Calculated properties

[GGA-PBE] trigonal Tl3Al3P3SbAs2 (P31m) (remark: doubtful: it includes the strain energy of another functional's geometry): ΔH_f = -0.10 eV atom⁻¹
[r²SCAN] HfTa7C5 (R3m) (remark: doubtful: it includes the strain energy of another functional's geometry): ΔH_f = -0.70 eV atom⁻¹
[PBE+D3(BJ)] trigonal In4Ga2As5Sb (P3m1) (remark: doubtful: it includes the strain energy of another functional's geometry): ΔH_f = -0.17 eV atom⁻¹
[PBE+D3(BJ)] trigonal Cu2Sb2Se5 (P-3m1): ΔH_f = -0.14 eV atom⁻¹
[LDA] cubic Cd4S3O (Pm-3m): ΔH_f = -0.77 eV atom⁻¹
[GGA-PBEsol] trigonal indium gallium arsenide In3GaAs4 (P3m1): ΔH_f = -0.19 eV atom⁻¹
[LAK] Ga3As2Sb (P3m1) (remark: doubtful: it includes the strain energy of another functional's geometry): ΔH_f = -0.38 eV atom⁻¹
[MACE-MPA-0 (machine-learned potential)] orthorhombic LaGaO3 (lanthanum gallate) (Imma): ΔH_f = -2.84 eV atom⁻¹
[SevenNet-l3i5 (machine-learned potential)] In2GaAlAs4 (Cm): ΔH_f = -0.33 eV atom⁻¹
[GGA-PBE] orthorhombic hafnium scandium iron antimonide HfSc5FeSb2 (Amm2): ΔH_f = -0.52 eV atom⁻¹
[r²SCAN] monoclinic LuScGe2O7 (C2) (remark: doubtful: it includes the strain energy of another functional's geometry): ΔH_f = -2.79 eV atom⁻¹
[GGA-PBEsol] InGaO3 (R3c): ΔH_f = -1.75 eV atom⁻¹
[MACE-MPA-0 (machine-learned potential)] HfSn2S5Se (Cm), sheet, 1 layer (remark: doubtful: it includes the strain energy of another functional's geometry): ΔH_f = -0.74 eV atom⁻¹
[GGA-PBE] rhombohedral NiCu3 intermetallic (R-3m) (remark: doubtful: it includes the strain energy of another functional's geometry): ΔH_f = 0.06 eV atom⁻¹
[PET-MAD-S 1.6 (machine-learned potential)] rock salt scandium bismuthide: ΔH_f = -0.86 eV atom⁻¹
[vdW-DF-cx] orthorhombic HfSiTe4 (Cmc21) (remark: doubtful: it includes the strain energy of another functional's geometry): ΔH_f = -0.44 eV atom⁻¹
[PBEsol+D3] AlB5P5N (P31m) (remark: doubtful: it includes the strain energy of another functional's geometry): ΔH_f = -0.41 eV atom⁻¹
[PET-OMAD-S+D3(BJ) (machine-learned potential)] trigonal Ga6TeS2Se3 (P321): ΔH_f = -0.54 eV atom⁻¹
[WC] SnPtSeS3, sheet (remark: doubtful: it includes the strain energy of another functional's geometry): ΔH_f = -0.45 eV atom⁻¹
[GGA-PBE] monoclinic lanthanum iron iridium arsenide LaFe2Ir2As12 (C2/m): ΔH_f = -0.46 eV atom⁻¹
[GGA-PBE] Pb4Te3Se (Pm-3m): ΔH_f = -0.43 eV atom⁻¹
[MACE-MPA-0 (machine-learned potential)] triclinic HfZr3O4S2Te2 (P1): ΔH_f = -2.28 eV atom⁻¹
[r2SCAN+rVV10] orthorhombic Cu6AlSn intermetallic (Pmm2) (remark: doubtful: it includes the strain energy of another functional's geometry): ΔH_f = -0.07 eV atom⁻¹
[GGA-PBE] monoclinic WMoSe3Te (P2/m), 2D form, 1 layer (remark: doubtful: it includes the strain energy of another functional's geometry): ΔH_f = -0.50 eV atom⁻¹